Calculated properties

TiTa6Nb2 [P-3m1, No. 164], (11-20) surface, 9.2 Å film by HSEsol (remark: doubtful: it includes the strain energy of another functional's geometry) -> surface formation energy 2.60 J m-2
Sc5Ga2Te [Fmmm, No. 69], Al substitutional on Ga, 1 in 8 by DFT (r2SCAN) -> substitutional energy 0.65 eV